MACE-MPA-0 (machine-learned potential) predicts that Pt2Mo-type VNi2 (Immm) (-1.6% biaxial strain in the (010) plane) has a wavenumber of the lowest-lying optical phonon at the Brillouin zone centre (negative if imaginary) of 147.8 1/cm.

PBEsol predicts that Cs2CaCl2I2 (I4/mmm, no. 139) has a cell volume per atom of 39.3 Å^3/atom.

PBEsol gives MgHfPd2 (P4/mmm, no. 123) a wavenumber of the lowest-lying optical phonon at the Brillouin zone centre (negative if imaginary) of 100.9 1/cm.

LDA gives TaAgZn2 (P4mm, no. 99) a calculated bandgap energy of 0.00 eV.

PBEsol predicts that Ba3Ti2S7 (I4/mmm, no. 139) (at p = 0.5 GPa) has a wavenumber of the lowest-lying optical phonon at the Brillouin zone centre (negative if imaginary) of 30.62 1/cm.

PET-MAD-S 1.6 (machine-learned potential) gives Ag2PbSnCl6 (R3) a VRH shear modulus G of 2.74 GPa, a polycrystalline Young's modulus (Hill) of 7.88 GPa, an elastic modulus C11 of 29.52 GPa, an elastic modulus C12 of 25.97 GPa, an elastic modulus C13 of 17.95 GPa and an elastic modulus C33 of 19.27 GPa.

HSE06 predicts that ScLa2 (C2/c, no. 15) (remark: doubtful: it includes the strain energy of another functional's geometry) has a ΔE_f of 0.10 eV/atom.

HSEsol gives V2Ga (I4/mmm, no. 139) a density of states within about 0.2 eV of the Fermi energy of 0.471 states/eV per atom and a Fermi velocity averaged over the Fermi surface of 4.725 10⁵ m/s.